Simulation summary

When an arsenic dopant on a tin site (8-fold site) in BaPtSn3 in #107 (sublattice concentration 1/15) is calculated with r2SCAN, the substitution energy E_sub is 0.07 eV.

When an antimony dopant on a germanium site (site 3 of 3) in La2Pt3AgGe4 in #21 (sublattice concentration 1/12) is calculated with PBEsol, the substitution energy E_sub is -0.12 eV.

When Pt substituting for Au (5-fold site) in YAu2Al4Si in P4/nmm (1 in 8) is calculated with r²SCAN-L (remark: doubtful: it includes the strain energy of another functional's geometry), the substitution energy E_sub is -1.60 eV.

When a tin dopant on a cobalt site in Co8PdS8 in #139 (sublattice concentration 1/16) is calculated with HSE06 (remark: doubtful: the cell isn't fully relaxed), the substitution energy E_sub is 1.83 eV.

When V substituting for Mo in Hg2Mo2O7 in P2/c (1 in 8) is calculated with PET-MAD-S 1.6 (machine-learned potential), the substitution energy E_sub is -0.09 eV.

When an antimony dopant on a tellurium site (site 1 of 2) in Hf2Se3Te in #156 (sublattice concentration 1/8) is calculated with optB88-vdW (remark: doubtful: it includes the strain energy of another functional's geometry), the substitution energy E_sub is 1.34 eV.

We ran MACE-MPA-0 (machine-learned potential) on Ni substituting for Si in CdI2-type SiS2 in P-3m1 (1 in 9) (remark: doubtful: it includes the strain energy of another functional's geometry) and found that its substitution energy E_sub is 0.87 eV.

We ran PBEsol on a gallium dopant on a germanium site (site 2 of 3) in Ge3Zr2TiO9 in #143 (sublattice concentration 1/9) and found that its substitution energy E_sub is 0.73 eV.

When a palladium dopant on an aluminum site in Al6Ge5 in #167 (sublattice concentration 1/24) is calculated with r2SCAN, the substitution energy E_sub is 0.39 eV.

When a copper dopant on a zinc site in RbZnInAs2 in #12 (sublattice concentration 1/6) is calculated with r2SCAN (remark: doubtful), the substitution energy E_sub is 0.84 eV.

When Hf substituting for Nb (site 2 of 2) in TaNb2WP4 in Pmm2 (1 in 8) is calculated with PET-OMAD-S (machine-learned potential), the substitution energy E_sub is -0.33 eV.

When Mn substituting for Mg in MgLaPt2Al2 in P-3m1 (1 in 6) is calculated with rMS-RPBEl (remark: doubtful: it includes the strain energy of another functional's geometry), the substitution energy E_sub is 0.14 eV.